shorted thin-film capacitor of wurtzite-structured Al₀.₆₇Sc₀.₃₃N(0001) with Ti-terminated TiN(111) as top and bottom electrodes, 8 cation planes thick, ordered alloy with zigzag chains of the rarer cation, rock-salt TiN strained to fit the film, abrupt single-domain model, with Ru in place of the metal of the electrode's first plane at its top interface, polarized toward the top interface, planes counted from the interface that the polarization points away from
functional: r2SCAN+rVV10
remark: not checked against measurements; the electrode is strained by up to 5.6%
out-of-plane polar cation–anion displacement in cation layer 7: 0.55 Å
out-of-plane polar cation–anion displacement in cation layer 8: 0.57 Å

Pt(MeCp)Me3 adsorbed on bare monoclinic HfO2(001), coverage 0.95 per nm², intact
functional: r2SCAN+rVV10
remark: partly dissociated, with a bond stretched by over 18%; the surface is metastable, as it has a lower form; a bond of the surface opens
net QTAIM charge of the adsorbate: 0.08 e
change in vacuum level on adsorption: -0.62 eV